Computed values

* ZrO2 [Pca21]: rev-vdW-DF2 calculated band gap 3.91 eV; vs measured: ZrO2 (phase not stated): band gap = 5.8 eV (gate oxide)
* vanadia [Pnma]: GGA-PBE lattice parameter a 8.622 Å, lattice constant b 6.505 Å, lattice constant c 7.735 Å
* MgZn2S3 [Cm], (010) surface, 11.5 Å film: LDA valence band maximum below the vacuum level 6.14 eV
* In2Si2O7 [C2/m], (110) surface, 5.2 Å film: PW91 E_vac − E_CBM 5.18 eV
* NiCuO4 [Imma]: GGA-PBEsol lattice parameter a 5.510 Å, lattice constant b 5.716 Å, lattice constant c 8.084 Å
* Ti2HfCN2 [Cm], neutral missing nitrogen atom (next to 3 Hf and 3 Ti), under -1.5% of biaxial strain in the (11-20) plane, 24-atom cell, from the pure elements: PET-MAD-S 1.6 (machine-learned potential) ΔEf 3.35 eV
* zinc-blende CdS [F-43m], neutral Cd vacancy, 32-atom cell: AM05 (remark: doubtful: the moment doesn't fit the electron count, so bands are partly filled on this k-mesh) calculated maximum gap around the Fermi energy 1.366 eV, calculated electronic gap between occupied and empty levels 0.000 eV; vs measured: undoped CdS (sphalerite, F-43m): band gap = 2.4 eV
* Mo2SSe3 [P-6m2]: PBE+D3(BJ) lattice parameter a 3.244 Å, lattice constant c 25.13 Å